Simulation summary

[DD-PBE0 on HSE06 geometries] α-Al2O3 (space group R-3c), interstitial Ni, charge +3, spin 1/2, about Ci symmetry, nucleus: Al with 6 O at 1.80 to 1.98 Å and 1 Ni at 2.28 Å, 2.28 Å from the atom with the most spin, mean of 2 alike (remark: the isotropic part lacks core polarization): isotropic ²⁷Al hyperfine coupling a = -3.92 MHz, axial ²⁷Al hyperfine coupling b (A∥ = a + 2b) = 1.20 MHz
[HSE06] wurtzite AlN (space group P63mc), Li on Al's site next to Mg on Al's site, charge 0, spin 3/2, about Cs symmetry, nucleus: Al with 4 N at 1.87 to 1.89 Å, 3.74 Å from the atom with the most spin, mean of 2 alike (remark: the isotropic part lacks core polarization): isotropic ²⁷Al hyperfine coupling a = -8.88 MHz, axial ²⁷Al hyperfine coupling b (A∥ = a + 2b) = 0.36 MHz
[PBEsol on HSE06 geometries] zircon (ZrSiO4), substitutional aluminum on the silicon site (AlSi), charge 0, spin 1/2, about Cs symmetry, nucleus: Al with 4 O at 1.70 to 1.82 Å, part of the defect, 1.82 Å from the atom with the most spin (remark: a lower, rearranged state exists; the isotropic part lacks core polarization): isotropic ²⁷Al hyperfine coupling a = -18.1 MHz, axial ²⁷Al hyperfine coupling b (A∥ = a + 2b) = 0.77 MHz
[PBEsol on HSE06 geometries] α-quartz germanium dioxide (space group P3121), substitutional aluminum on the germanium site next to hydrogen at an interstitial site (Al_Ge–H_i), charge +1, spin 1/2, about C1 symmetry, nucleus: Al with 4 O at 1.69 to 1.82 Å, part of the defect, 1.82 Å from the atom with the most spin (remark: HSE06, which gave the structure, may spread the hole too far; the isotropic part lacks core polarization): isotropic ²⁷Al hyperfine coupling a = -25.7 MHz, axial ²⁷Al hyperfine coupling b (A∥ = a + 2b) = 0.44 MHz